DFT results

## non-crystalline In–Ga–Zn oxide with [In]:[Ga]:[Zn] = 1:1:4, O atom (neighbours Ga at 1.84 Å (which has 4 O), Ga at 1.92 Å (3 O), Zn at 1.98 Å (5 O); 2.86 Å from the defect) at an O vacancy holding one H (charge -1; as H on metal; the missing O was bonded to 1 Ga and 2 Zn; nearest metals Ga at 1.6 Å, Zn at 1.7 Å, Zn at 2.3 Å, Zn at 3.1 Å and Zn at 3.2 Å)
r²SCAN results
remark: such values missed their lab check; a learned potential made the glass; metals trap two of the electrons, and in HSE06 such forms are almost never as stable as charge +1
¹⁷O QCC (C_Q): 4.71 MHz
asymmetry ηQ of the quadrupole coupling tensor: 0.75

## amorphous ternary oxide containing indium and gallium in a mole ratio of 2 to 1, O atom (bonded to 3 In at 2.07 to 2.17 Å), sample 4, generated by quenching, no defect introduced
HSE06 on r²SCAN geometries results
remark: such values missed their lab check; a learned potential made the glass
¹⁷O QCC (C_Q): 3.46 MHz

## Ga2O3 with an amorphous structure, O atom (bonded to 3 Ga; 2.70 Å from the defect) at an O vacancy (charge 0; the missing O was bonded to 3 Ga; nearest metals Ga at 1.4 Å, Ga at 1.7 Å, Ga at 2.3 Å, Ga at 3.0 Å and Ga at 3.6 Å)
r²SCAN results
remark: such values missed their lab check; a learned potential made the glass
¹⁷O QCC (C_Q): 6.71 MHz
asymmetry ηQ of the quadrupole coupling tensor: 0.27

## amorphous Ga-Zn oxide (Ga:Zn = 1:1), O atom (bonded to 2 Ga and 1 Zn; 2.57 Å from the defect) at an O vacancy holding one H (charge +1; as H on metal; the missing O was bonded to 1 Ga and 3 Zn; nearest metals Zn at 1.9 Å, Zn at 1.9 Å, Ga at 2.0 Å, Zn at 2.4 Å and Zn at 3.7 Å)
HSE06 on r²SCAN geometries results
remark: such values missed their lab check; a learned potential made the glass
¹⁷O QCC (C_Q): 5.11 MHz

## amorphous In-Ga-Zn oxide (In:Ga:Zn = 3:1:2), O atom (bonded to 2 In, 1 Ga and 1 Zn; 3.04 Å from the defect) at an O vacancy holding two H (charge 0; as two H on metals; the missing O was bonded to 4 In; nearest metals In at 2.1 Å, In at 2.2 Å, In at 2.5 Å, In at 2.5 Å and Ga at 3.6 Å)
r²SCAN results
remark: such values missed their lab check; a learned potential made the glass
¹⁷O QCC (C_Q): 4.10 MHz
asymmetry ηQ of the quadrupole coupling tensor: 0.22

## amorphous In-Ga oxide (In:Ga = 1:2), O atom (bonded to 1 In and 2 Ga; 3.34 Å from the defect) (the lower in coupling of 2 such) at an O vacancy (charge 0; the missing O was bonded to 3 In and 1 Ga; nearest metals In at 1.7 Å, Ga at 2.1 Å, In at 2.3 Å, In at 2.4 Å and Ga at 3.0 Å)
HSE06 on r²SCAN geometries results
remark: such values missed their lab check; a learned potential made the glass; the sign means little, as η is near 1
¹⁷O QCC (C_Q): -3.29 MHz

## non-crystalline In–Ga–Zn oxide with [In]:[Ga]:[Zn] = 5:1:6, O atom (bonded to 2 In and 1 Zn at 1.94 to 2.11 Å), sample 6, generated by quenching, no defect introduced
r²SCAN results
remark: such values missed their lab check; a learned potential made the glass
¹⁷O QCC (C_Q): 4.17 MHz
asymmetry ηQ of the quadrupole coupling tensor: 0.70

## amorphous ternary oxide containing indium and zinc in a mole ratio of 1 to 3, O atom (bonded to 4 Zn; 2.61 Å from the defect) at an O vacancy with one H 2.4 Å away (charge -1; as H on metal; the missing O was bonded to 1 In and 3 Zn; the metals nearest to the vacant site are In at 1.7 Å, Zn at 1.8 Å, Zn at 2.0 Å, Zn at 2.3 Å and In at 3.3 Å)
HSE06 on r²SCAN geometries results
remark: such values missed their lab check; a learned potential made the glass; it may ionize in a larger cell; metals trap two of the electrons, and in HSE06 such forms are almost never as stable as charge +1
¹⁷O QCC (C_Q): -1.92 MHz

## amorphous In-Zn oxide (In:Zn = 1:2), O atom (bonded to 4 Zn; 2.82 Å from the defect) (the lower in coupling of 2 such) at interstitial H (charge -1; as H on metal; nearest metals Zn at 1.8 Å, In at 2.0 Å, Zn at 2.8 Å, Zn at 3.0 Å and In at 3.0 Å)
r²SCAN results
remark: such values missed their lab check; a learned potential made the glass; usually not the lowest form at this charge
¹⁷O QCC (C_Q): -2.68 MHz
asymmetry ηQ of the quadrupole coupling tensor: 0.62

## non-crystalline In–Ga–Zn oxide with [In]:[Ga]:[Zn] = 2:3:1, O atom (bonded to 1 In, 1 Ga and 1 Zn; 3.68 Å from the defect) at an O vacancy (charge +2; the missing O was bonded to 4 In; nearest metals In at 2.0 Å, In at 2.3 Å, In at 2.3 Å, In at 2.4 Å and Ga at 3.8 Å)
HSE06 on r²SCAN geometries results
remark: such values missed their lab check; a learned potential made the glass; includes a lasting rearrangement of the glass
¹⁷O QCC (C_Q): 4.65 MHz

## non-crystalline In–Ga–Zn oxide with [In]:[Ga]:[Zn] = 3:1:1, O atom (bonded to 1 In and 2 Ga; 3.78 Å from the defect) at interstitial H (charge -1; as a hydroxyl; nearest metals Ga at 2.4 Å, In at 2.5 Å, In at 2.6 Å, Ga at 2.9 Å and In at 3.1 Å)
r²SCAN results
remark: such values missed their lab check; a learned potential made the glass; it may ionize in a larger cell; metals trap two of the electrons, and in HSE06 such forms are almost never as stable as charge +1; includes a lasting rearrangement of the glass
¹⁷O QCC (C_Q): 5.22 MHz
asymmetry ηQ of the quadrupole coupling tensor: 0.44

## amorphous ternary oxide containing gallium and zinc in a mole ratio of 5 to 1, O atom (bonded to 3 Ga; 3.92 Å from the defect) at interstitial H (charge +1; as a hydroxyl; nearest metals Ga at 2.3 Å, Ga at 2.4 Å, Ga at 2.7 Å, Ga at 2.9 Å and Ga at 3.0 Å)
HSE06 on r²SCAN geometries results
remark: such values missed their lab check; a learned potential made the glass
¹⁷O QCC (C_Q): 4.79 MHz

## non-crystalline In–Ga–Zn oxide with [In]:[Ga]:[Zn] = 2:1:3, O atom (bonded to 1 In and 3 Zn; 3.22 Å from the defect) at interstitial H (charge -1; as H on metal; nearest metals Zn at 1.7 Å, Zn at 1.7 Å, Zn at 2.6 Å, Zn at 2.7 Å and Zn at 3.0 Å)
r²SCAN results
remark: such values missed their lab check; a learned potential made the glass; usually not the lowest form at this charge; includes a lasting rearrangement of the glass
¹⁷O QCC (C_Q): -1.33 MHz
asymmetry ηQ of the quadrupole coupling tensor: 0.28

## a-InGaZnO4 model prepared by cooling at 3 K/ps, O atom (bonded to 1 In, 1 Ga and 1 Zn; 2.44 Å from the defect) at an O vacancy holding one H (charge -1; as H on metal; the missing O was bonded to 1 In, 1 Ga and 2 Zn; nearest metals Zn at 1.3 Å, Ga at 1.9 Å, Zn at 1.9 Å, In at 2.6 Å and Ga at 3.2 Å)
HSE06 on r²SCAN geometries results
remark: such values missed their lab check; a learned potential made the glass; it may ionize in a larger cell; metals trap two of the electrons, and in HSE06 such forms are almost never as stable as charge +1
¹⁷O QCC (C_Q): 4.38 MHz

## amorphous ternary oxide containing indium and gallium in a mole ratio of 3 to 1, O atom (bonded to 3 In; 3.75 Å from the defect) at interstitial H (charge -1; as a hydroxyl; nearest metals In at 2.3 Å, In at 2.4 Å, In at 2.7 Å, In at 2.9 Å and In at 2.9 Å)
HSE06 on r²SCAN geometries results
remark: such values missed their lab check; a learned potential made the glass; metals trap two of the electrons, and in HSE06 such forms are almost never as stable as charge +1
¹⁷O QCC (C_Q): 5.37 MHz

## amorphous ternary oxide containing indium and zinc in a mole ratio of 5 to 1, O atom (bonded to 3 In; 2.74 Å from the defect) at interstitial H (charge -1; as H on metal; nearest metals In at 1.8 Å, In at 2.1 Å, In at 2.8 Å, In at 3.1 Å and In at 3.2 Å)
LAK on r²SCAN geometries results
remark: such values missed their lab check; a learned potential made the glass; usually not the lowest form at this charge
¹⁷O QCC (C_Q): 5.39 MHz